First-principles data

VPtSi (110) in F-43m, d_slab = 6.1 Å
functional: LDA
remark: doubtful: it includes the strain energy of another functional's geometry
γ_surf: 2.22 J m⁻²

fcc La in Fm-3m
functional: r2SCAN+rVV10
calculated energy gap: 0.00 eV
lab value: band gap = 0 eV (fcc, a metal, no gap)

BiSbSeTe2 in C2/m, atomically thin sheet, thickness of 2 layers
functional: PBE+D3(BJ)
ionization energy: 4.89 eV

In2AlP3 (010) in Imm2, d_slab = 6.1 Å
functional: HSE06@PBE
calculated minimum direct band gap: 1.669 eV

NaCl-type cadmium monosulfide, Sb-for-S substitution, on 1 of 16 sublattice sites
functional: LAK
remark: doubtful: the moment doesn't fit the electron count, so bands are partly filled on this k-mesh
net μ_spin per cell: 0.772 Bohr magnetons
highest spin moment of any atom: 0.142 Bohr magnetons

ordered Bi2S1.5Te1.5 in C2/m, atomically thin sheet, 1L
functional: PBE+D3(BJ)
mean nearest-neighbour (NN) spacing: 2.870 Å
height difference Δz between the highest and lowest atoms: 7.347 Å
a: 4.182 Å
unit-cell edge length b: 7.243 Å

NaMoSO (11-20) in R3m, d_slab = 4.6 Å
functional: r2SCAN+rVV10
remark: doubtful: it includes the strain energy of another functional's geometry
γ_surf: 0.60 J m⁻²

ordered In0.5Ga0.5Se in R3m
functional: r2SCAN
hole conductivity effective mass (directional harmonic mean): 0.201 m₀

HfTiGe2Si2 (110) in F222, d_slab = 4.4 Å
functional: r2SCAN+SOC
E_vac − EF: 4.46 eV

NaCl-type yttrium monobismuthide (001), d_slab = 9.5 Å
functional: revPBE
E_vac − EF: 3.69 eV

Pd in Fm-3m, (001) surface, 3.9 Å film
functional: PBEsol
mean nearest-neighbour (NN) spacing: 2.691 Å
film thickness measured between the outermost atomic centers: 1.869 Å
minimum distance between any two atoms: 2.691 Å

zinc-blende Sn0.5Ge0.5, neutral Sn on the Ge site, 32 atoms/cell
functional: PBE
mean radial displacement of the defect's first coordination shell (positive outward): 0.127 Å
maximum displacement of a host atom from its unrelaxed position: 0.127 Å

InSb, (10-10) film, about 12 Å thick, with As for the outermost Sb
functional: rVV10
ionization energy: 4.85 eV

Au (gold) in Im-3m, (110) slab, d_slab = 11.5 Å
functional: PBEsol
γ_surf: 1.05 J m⁻²
lab value: Au (fcc, Fm-3m): mean surface energy = 1.4 J/m²

Cd3Hg3SSe5 in P3m1, neutral S interstitial, 36-atom cell, from the pure elements
functional: PBEsol
ΔEf: 1.18 eV

S (elemental sulfur) in Pm-3m, (001) slab, d_slab = 10.2 Å
functional: PBEsol
remark: doubtful: the cells may differ in a second way, such as a distortion that only some of them made, so their differences needn't come from the stated change
electronic density of states near the Fermi level (within about 0.2 eV): 0.411 states/eV per atom